Computed values

crystal  symmetry  system  theory  remark  work function [eV]
Ta11Ru  Immm  (001) surface, 20.6 Å film  DFT-HSE06  -  5.0
(110)-oriented TaMn surface  Pm-3m, cubic  8.6 Å thick layer  optB88-vdW  doubtful  4.5
(010)-oriented PdCu5Zn6 surface  Cmmm, orthorhombic  5.7 Å thick layer  SG4  -  4.3
(110)-oriented Rh3Cu4 surface  I4/mmm, tetragonal  7.5 Å thick layer  DFT-r2SCAN  -  4.9
Ta5S8  -  molybdenum-on-tantalum substitution (MoTa) (site 1 of 3) in a sheet, substitution level 1/10  vdW-DF-cx  -  5.9
Ta4NiP  P4/mcc  (101) surface, 3.8 Å film  DFT-r2SCAN  -  4.1
(110)-oriented Ca5ZnIn4 surface  P4/mmm, tetragonal  10.7 Å thick layer  DFT (LDA)  doubtful: the cells may differ in a second way, such as a distortion that only some of them made, so their differences needn't come from the stated change  2.7
ScGe2 (scandium digermanide)  Cmcm, orthorhombic  (001) slab, 3.8 Å thick layer  DFT-r2SCAN  -  3.8
(001)-oriented LaNiGe2 surface  Pnma, orthorhombic  5.2 Å thick layer  DFT-HSE06  -  3.7
(010)-oriented AgAu3Sn surface  C2/c, monoclinic  14.8 Å thick layer  DFT-r2SCAN  -  4.9
(110)-oriented NiFe2Se4 surface  C2/m, monoclinic  9.9 Å thick layer  DFT-PBEsol  -  5.0
ZrGe3  -  (001) film, thickness ≈ 10 Å, Hf substituted for the outermost Zr  DFT (LDA)  -  4.5